PBE+D3(BJ) gives ordered Mg₀.₇₅Cd₀.₂₅O in P4̄3m, No. 215 a ΔE_f of -2.27 eV per atom. GLLB-SC gives an Al₆P₃Sb₂As(100) slab in C2, No. 5 (6.1 Å slab) a calculated direct band gap of 1.308 eV. DFT-PBE predicts that a WMoC(001) slab in P2₁2₁2, No. 18 (18.1 Å slab) has a calculated VBM–CBM gap of 0.00 eV. HSE06@PBE predicts that an ordered In₀.₅Al₀.₅N(110) slab in I4̄2d, No. 122 (8.3 Å slab) has an electron affinity χ of 4.09 eV. PET-OMat-S (machine-learned potential) gives mercury substituting for aluminum (Hg_Al) in Ti₄AlGeC₂ in P6̄m2, No. 187 (at a (0001) biaxial strain of -1.2% (ordered structure's axes), site fraction 1/4) an energy of substitution of 0.72 eV. DFT (LDA) predicts that a Nb(111) slab (6.7 Å slab) has a calculated VBM–CBM gap of 0.00 eV. In experiments on bulk Nb (Im-3m), the band gap is 0 eV (a metal, no gap). DFT-PBE predicts that neutral silicon on the germanium site (Si_Ge) in Si₄Ge₃C in P4̄3m, No. 215 (32-site supercell) has an average outward displacement of the defect's nearest neighbors of -0.043 Å and a largest host-atom relaxation distance of 0.043 Å. DFT-PBE predicts that a MoSiC₂(112̄0) slab in R3m, No. 160 (9.3 Å slab) has a surface energy γ of 1.81 J m-2. PET-OMAD-S (machine-learned potential) predicts that wurtzite GaSb in P63mc has a ΔE_f of -0.12 eV per atom. Measurements on GaSb (ZnS type, F-43m) find a formation enthalpy of -41.7 kJ/mol, or -0.216 eV/atom (298 K). SevenNet-0+D3(BJ) (machine-learned potential) predicts that HfSnS₂Se₂ in P2/m, No. 10 has a ΔE_f of -0.98 eV per atom. PBE+D3(BJ) gives zinc substituting for aluminum (Zn_Al) (site 3 of 3) in ordered In₀.₅Al₀.₅Se in Cm, No. 8 (11.1% Zn doping) a lattice constant a of 11.43 Å, a b-axis length of 3.934 Å, a lattice parameter c of 13.44 Å, an average nearest-neighbor distance at the 4-coordinate dopant site of 2.608 Å and a volume change per atom of -0.903 %. DFT (LDA) predicts that a Co₃Al₈(100) slab in C2/m, No. 12 (8.1 Å slab) has a surface energy γ of 1.05 J m-2. r²SCAN+D3(BJ) predicts that nitrogen substituting for sulfur (N_S) (next to 3 Hf) in HfNbS₄ in P3̄m1, No. 164 (6.25% N doping) has a lattice constant a of 3.472 Å, a lattice parameter c of 11.55 Å, an average nearest-neighbor distance at the 3-coordinate dopant site of 2.035 Å and a volume change per atom of -3.136 %. PET-OMat-S+D3(BJ) (machine-learned potential) gives ordered SiAs₀.₅P₀.₅ in Cm, No. 8 a VRH shear modulus G of 31.43 GPa, a modulus of elasticity (Hill average) of 72.33 GPa and a Voigt-Reuss-Hill Poisson ratio ν_VRH of 0.151. DFT-PBE gives the (0001) surface of Sc2O3 in P-3m1 (16.6 Å film) (remark: doubtful: it includes the strain energy of another functional's geometry) a surface energy γ of 0.31 J m-2. DFT-PBE gives CdZnSSe in R3m, No. 160 a lattice constant a of 4.095 Å, a lattice parameter c of 20.47 Å, a density of 4.840 g/cc, a nearest-neighbor distance averaged over all atoms of 2.485 Å and a closest atom–atom distance of 2.458 Å. DFT (LDA) predicts that a MnNiAl(112̄0) slab in P6₃/mmc, No. 194 (8.3 Å slab) (remark: doubtful: it includes the strain energy of another functional's geometry) has a surface energy γ of 2.49 J m-2. SevenNet-0 (machine-learned potential) gives Y₃Al₂InN₆ in P3m1, No. 156 a volume of 15.5 Å³ per atom. DFT-PBEsol gives a MnAs(100) slab in Pnma, No. 62 (10.8 Å slab) a magnetization M of 1.23 μB/atom. PET-OMat-S (machine-learned potential) predicts that Hg₂In in I4/mmm, No. 139 (remark: without LO-TO splitting) has an ω_max(Γ) of 61 cm-1. rev-vdW-DF2 predicts that phosphorus substituting for tellurium (P_Te) in PtTe in R3̄m, No. 166 (7.14% P doping, +1% biaxial strain in the (0001) plane) has an electronic DOS in a window of about ±0.4 eV centered on the Fermi energy of 0.478 states/eV per atom. MS2 predicts that a CaNiGeH(100) slab in P4/nmm, No. 129 (7.9 Å slab) (remark: doubtful: it includes the strain energy of another functional's geometry) has a surface energy γ of 1.05 J m-2. AM05 predicts that TaNbCo₃Ga in P6̄m2, No. 187 has a ΔE_f of -0.33 eV per atom. PBEsol+U gives a ZnSn₂O₅(001) slab in Cmcm, No. 63 (10.4 Å slab) an electron affinity χ of 5.96 eV. PBE+D3(BJ) gives a nanosheet of ordered In₀.₅Ga₀.₅Se in P3̄m1, No. 164 (3L) (remark: doubtful) an electron affinity χ of 4.69 eV. DFT-PBE predicts that the neutral oxygen vacancy (V_O) (next to 2 Mg and 4 Zn) in ordered Mg₀.₆Zn₀.₄O in C2/m, No. 12 (30-site supercell) has an average outward displacement of the defect's nearest neighbors of -0.068 Å and a largest host-atom relaxation distance of 0.150 Å. DFT-PBE predicts that a nanosheet of LiOH in P4/nmm, No. 129 (5L) has a calculated VBM–CBM gap of 4.17 eV. DFT-r2SCAN gives an ordered NiAs₀.₅Sb₀.₅(112̄0) slab in P6̄m2, No. 187 (9.4 Å slab) an electronic DOS in a window of about ±0.2 eV centered on the Fermi energy of 0.574 states/eV per atom. DFT-PBE predicts that a Pt₂Pd₄GeSi₂(110) slab in Amm2, No. 38 (5.2 Å slab) has a nearest-neighbor distance averaged over all atoms of 2.386 Å, a slab thickness between the outermost nuclei of 4.354 Å and a closest atom–atom distance of 2.328 Å. DFT-PBEsol predicts that Al substituting for C in SiCO4 in C2221 (1 in 4) has a lattice constant a of 6.572 Å, a b-axis length of 6.513 Å, a lattice parameter c of 6.404 Å, an average nearest-neighbor distance at the 4-coordinate dopant site of 1.735 Å and a volume change per atom of 12.42 %. HSE06@PBE predicts that a rhombohedral BiAlO₃(112̄0) slab in R3c, No. 161 (5.4 Å slab) has a calculated direct band gap of 3.708 eV. MACE-MPA-0 (machine-learned potential) predicts that MoB4 in Immm has a volume of 8.6 Å³ per atom.